{"compound": "tetragonal NiPd6Tl", "space_group": "P4/mmm", "method": "DFT (r2SCAN)", "remark": "the magnetic order is undecided", "max. atomic moment [μ_B]": 1.21, "volume magnetization μ0M [T]": 0.21, "spin polarization ratio at the Fermi energy (absolute value) [%]": 34}
{"compound": "hexagonal Mn2Be14Al3", "space_group": "P-6m2", "method": "DFT (r2SCAN)", "max. atomic moment [μ_B]": 1.60, "volume magnetization μ0M [T]": 0.00, "spin polarization ratio at the Fermi energy (absolute value) [%]": 0.00, "energy change from FM to the most stable non-FM ordering [meV per magnetic atom]": -52.6}